According to MGGAC, WN in Cm has a DOS within ~0.2 eV of E_F of 0.111 states/eV per atom.

According to DFT-r2SCAN, cubic TiCu₂Zn in Fm3̄m, No. 225 has a DOS within ~0.2 eV of E_F of 0.409 states/eV per atom, a Fermi velocity averaged over the Fermi surface of 4.562 10⁵ m/s, a direction-averaged Drude plasma frequency of 4.243 eV and a direction-averaged ρλ of 13.68 10⁻¹⁶ Ω m².

At the DFT (LDA) level, Ti2CoAl3 in R-3m (at 8 GPa) shows a DOS within ~0.2 eV of E_F of 1.015 states/eV per atom.

According to rSCAN, Mg2Sc2Ni in I4/mmm (+1% biaxial strain in the (001) plane) has a DOS within ~0.2 eV of E_F of 0.497 states/eV per atom.

According to DFT-r2SCAN, Ag5Cu3 in P4/mmm (+1.5% uniaxial strain along [110]) has a DOS within ~0.2 eV of E_F of 0.269 states/eV per atom.

At the DFT (LDA) level, orthorhombic Zn₂CuAl in Cmmm, No. 65 shows a DOS within ~0.2 eV of E_F of 0.297 states/eV per atom and a Fermi velocity averaged over the Fermi surface of 10.32 10⁵ m/s.

According to rev-vdW-DF2, hexagonal LaAg₃Al₂ in P6/mmm, No. 191 has a DOS within ~0.2 eV of E_F of 0.603 states/eV per atom.

At the HISS level, tetragonal TiTaCu in P4/nmm, No. 129 (at 9 GPa) shows a DOS within ~0.2 eV of E_F of 0.721 states/eV per atom.

At the DFT-HSE06 level, orthorhombic Gd₂Ni₂Sn in Immm, No. 71 shows a DOS within ~0.2 eV of E_F of 0.473 states/eV per atom, a spin polarization near E_F of 52.67 % and a highest spin magnetic moment among all atomic sites of 7.181 μB.

According to DFT-PBEsol, Hf5Au in P4/mmm has a DOS within ~0.2 eV of E_F of 1.021 states/eV per atom, a Hill-averaged shear modulus G_H of 54.50 GPa, an isotropic Young's modulus in the Voigt–Reuss–Hill (VRH) scheme of 142.1 GPa, an elastic stiffness constant C11 of 199.4 GPa, an elastic stiffness constant C12 of 59.82 GPa and an elastic stiffness constant C13 of 100.8 GPa.

According to DFT-PBEsol, tetragonal YMn₂GeSi in I4mm, No. 107 has a DOS within ~0.2 eV of E_F of 0.566 states/eV per atom, a spin polarization near E_F of -17.05 % and a highest spin magnetic moment among all atomic sites of 1.790 μB.

At the DFT-PBEsol level, L10 NiFe (-1.5% uniaxial strain along [100]) shows a DOS within ~0.2 eV of E_F of 0.632 states/eV per atom, a spin polarization near E_F of -25.75 %, a highest spin magnetic moment among all atomic sites of 2.553 μB, an energy difference ΔE with respect to the unstrained lattice of 2.586 meV per atom and an applied uniaxial stress (σ > 0 for tension) of -4.692 GPa. Experiment gives unstrained Fe0.5Ni0.5 (alloy, Fm-3m) an ordered moment of 2.6 μB (for Fe, neutron diffraction and magnetometry).